Calculated properties

At the r²SCAN+rVV10 with HSE06 band edges level, AlGaN₂(100) [Pmc2₁] [wurtzite (11-20)] grown on ZnGa₂S₄(100) [I-4] shows a valence offset (film less substrate) of 1.58 eV and a conduction offset (film less substrate) of 2.39 eV.

At the r²SCAN+rVV10 with HSE06 band edges level, P21/m HfS3(001) on R-3c Al2O3(01-12), fit 2 shows a valence offset (film less substrate) of 1.16 eV and a conduction offset (film less substrate) of -5.10 eV.

At the r²SCAN+rVV10 level, ZrSeS/Mo₀.₇₅W₀.₂₅Se₂ bilayer shows a binding energy of 15.6 meV/Å², a spacing of 3.40 Å and an interface dipole of 0.0851 eV.

At the r²SCAN+rVV10 level, a Si(111) [Fd-3m]/NiPS₃(001) [C2/m] junction shows a shortest distance across of 2.29 Å.

According to r²SCAN+rVV10 with HSE06 band edges, the HoHg(110) [Pm-3m]/Sr₂GeSe₄(010) [Ama2] interface (remark: this method failed a lab check: a barrier's change between two metals on one substrate; 4f levels left out) has an electron barrier of 0.133 eV and a hole barrier of 2.50 eV.

According to r²SCAN+rVV10 with HSE06 band edges, TiN(001) on YF3(111) (β-YF3 structure) has an electron barrier of 2.52 eV.

According to r²SCAN+rVV10 with HSE06 band edges, SnO(001) [P4/nmm] grown on La₂GeI₂(0001) [R-3m] has a valence offset (film less substrate) of 0.439 eV and a conduction offset (film less substrate) of 0.0453 eV.

At the r²SCAN+rVV10 level, a HfSiO₄(101) [I4₁/amd]/ZrSe₂(0001) [P-3m1] junction, coincidence cell 2 shows a work of separation of 0.504 J/m², a shortest distance across of 2.86 Å and an interface dipole of 0.418 eV.

According to r2SCAN, the (111) surface of HfCuGe2 (space group P4/nmm) has a surface energy of 1.57 J/m².

At the r²SCAN+rVV10 level, the NbS₂Cl₂ bilayer shows a normal stiffness of 46.8 GPa/nm, a shear stiffness of 11.8 GPa/nm and a gap between the layers' outermost nuclei of 2.19 Å.

At the HSE06 + spin-orbit coupling level, the In₀.₉₃₇₅Ga₀.₀₆₂₅As₀.₅P₀.₅/InP interface, strained to InP (001) shows an electron barrier from the first layer into the second of 0.232 eV, a hole barrier from the first layer into the second of 0.298 eV, a theoretical first layer's gap of 0.854 eV and a theoretical second layer's gap of 1.38 eV.

At the r²SCAN+rVV10 level, a NbB₂(0001) [P6/mmm]/SiC(111)B [F-43m] junction, coincidence cell 2 (remark: this method failed a lab check: work of separation) shows a work of separation of 5.60 J/m².

At the r²SCAN+rVV10 level, R32 Ni3S2(10-11) on P-42m AgIn5Se8(001) (remark: this method failed a lab check: work of separation) shows a work of separation of 0.905 J/m².

According to r²SCAN+rVV10 with HSE06 band edges, AgInS₂(110) [I-42d] grown on GaAs(110) [F-43m] has a valence offset (film less substrate) of -0.920 eV and a conduction offset (film less substrate) of -0.772 eV.

According to r²SCAN+rVV10 with HSE06 band edges, Ni(111) on CuAlO2(01−12) (delafossite structure) has an electron barrier of 1.86 eV.

According to r²SCAN+rVV10, Hf4N3 (space group R-3m) has a work of adhesion to Mg(0001) by r2SCAN+rVV10 of 1.66 J/m², an energy of the interface with Mg(0001) by r2SCAN+rVV10 of 1.12 J/m² and a wetting ratio with Mg(0001) by r2SCAN+rVV10 of 1.17.

According to r²SCAN+rVV10, a Sn(110) [I4₁/amd]/FeAl₃Si₂(110) [Pbcn] junction, coincidence cell 2 has a work of separation of 1.71 J/m², a shortest distance across of 2.57 Å and a contact potential of 0.117 eV.

According to r²SCAN+rVV10, a GeTe(11-20) [R3m]/RbNdS₂(10-14) [R-3m] junction has a work of separation of 0.409 J/m², a shortest distance across of 2.53 Å and an interface dipole of 1.20 eV.

At the r²SCAN+rVV10 with HSE06 band edges level, DyNiSb(110) [F-43m] grown on GeSe(100) [Pnma], coincidence cell 2 (remark: 4f levels left out) shows a valence offset (film less substrate) of 0.704 eV and a conduction offset (film less substrate) of -0.196 eV.

According to r²SCAN+rVV10 with HSE06 band edges, CaSnO₃(0001) [R-3] grown on Xe(111) [Fm-3m] has a valence offset (film less substrate) of 1.78 eV and a conduction offset (film less substrate) of -0.386 eV.

According to r²SCAN+rVV10, a C(0001) [P6₃/mmc]/Ti₂AlN(0001) [P6₃/mmc] junction has a work of separation of 2.37 J/m², a shortest distance across of 2.15 Å and a contact potential of -0.481 eV.

At the r²SCAN+rVV10 with HSE06 band edges level, Si₃Ge(110) [P-4m2] [diamond structure (100)] grown on BaTiO₃(100) [Amm2], coincidence cell 2 shows a valence offset (film less substrate) of 2.79 eV and a conduction offset (film less substrate) of 0.0987 eV.

At the r²SCAN+rVV10 level, a CuSe₂(010) [Pnnm]/MoS₂(0001) [P6₃/mmc] junction (remark: this method failed a lab check: work of separation) shows a work of separation of 0.292 J/m².

According to r²SCAN+rVV10 with HSE06 band edges, GaAs(110) [F-43m] grown on CaSe(100) [Fm-3m] has a valence offset (film less substrate) of 0.0919 eV and a conduction offset (film less substrate) of -1.45 eV.